Crystal; System; Functional; VBM depth below vacuum [eV]; lab value
wurtzite indium antimonide; (10-10) face, t_film = 11.9 Å; r²SCAN; 4.75; InSb (F-43m): ionisation energy = 4.9 eV